P31c Si3N4(10-10) on Fm-3m Na2S(110) by r²SCAN+rVV10 -> work of separation (WoS) 1.58 J/m², shortest nearest-neighbour distance across the interface 2.04 Å, interfacial dipole shift 0.67 eV
YTe on 4H-SiC(000-1) by r²SCAN with HSE06 band edges (remark: this method failed its lab check) -> Schottky barrier Φ<sub>n</sub> 2.48 eV, Schottky barrier Φ<sub>p</sub> 0.66 eV
monoclinic Sr<sub>2</sub>B<sub>2</sub>O<sub>5</sub>(100) on rhombohedral B<sub>6</sub>As(01-12) by r²SCAN+rVV10 with HSE06 band edges -> VBM of Sr<sub>2</sub>B<sub>2</sub>O<sub>5</sub> relative to B<sub>6</sub>As -3.32 eV, CBM of Sr<sub>2</sub>B<sub>2</sub>O<sub>5</sub> relative to B<sub>6</sub>As -0.55 eV
AuAl2 on BP(110) by r²SCAN -> γ<sub>int</sub> 1.66 J/m²
Hf<sub>0.6</sub>Mg<sub>0.4</sub>O<sub>1.6</sub> deposited on monolayer WS<sub>2</sub> by r²SCAN (remark: a learned potential made the glass; this method failed its lab check) -> insulator density 7.271 g cm⁻³, optical permittivity of the dielectric 3.674
Pm-3m Cu3Au(110) on Cmcm TiSi2(021) by r²SCAN+rVV10 -> work of separation (WoS) 3.08 J/m², shortest nearest-neighbour distance across the interface 2.27 Å, ΔΦ (Cu<sub>3</sub>Au relative to TiSi<sub>2</sub>) -0.41 eV
Fd-3m ZnCr2O4(111) on P63/mmc Sc2O2S(0001) by r²SCAN+rVV10 -> work of separation (WoS) 1.04 J/m², shortest nearest-neighbour distance across the interface 1.89 Å, interfacial dipole shift 0.90 eV
rock salt-type MgO(001) covered by Ir(001) by r²SCAN+rVV10 with HSE06 band edges -> Schottky barrier Φ<sub>n</sub> 3.90 eV
rhombohedral Bi<sub>4</sub>Se<sub>3</sub>(0001)/orthorhombic YScO<sub>3</sub>(110) by r²SCAN+rVV10 -> shortest nearest-neighbour distance across the interface 2.64 Å, interfacial dipole shift 0.64 eV
Al0.0625Ga0.9375As/Al0.3125Ga0.6875As on GaAs(001) by HSE06 + SOC -> CBM of Al<sub>0.3125</sub>Ga<sub>0.6875</sub>As relative to Al<sub>0.0625</sub>Ga<sub>0.9375</sub>As 0.200 eV, VBM of Al<sub>0.0625</sub>Ga<sub>0.9375</sub>As relative to Al<sub>0.3125</sub>Ga<sub>0.6875</sub>As 0.145 eV, calculated band gap E<sub>g</sub> of Al<sub>0.0625</sub>Ga<sub>0.9375</sub>As 1.373 eV, calculated band gap E<sub>g</sub> of Al<sub>0.3125</sub>Ga<sub>0.6875</sub>As 1.718 eV
trigonal SnSe<sub>2</sub>(0001)/monoclinic La<sub>2</sub>SiO<sub>5</sub>(010) by r²SCAN+rVV10 -> work of separation (WoS) 0.36 J/m², shortest nearest-neighbour distance across the interface 2.77 Å, interfacial dipole shift 0.07 eV
Cu/O-terminated diamond(110) interface by r²SCAN with HSE06 band edges (remark: this method failed its lab check) -> Schottky barrier Φ<sub>n</sub> 3.55 eV, Schottky barrier Φ<sub>p</sub> 1.75 eV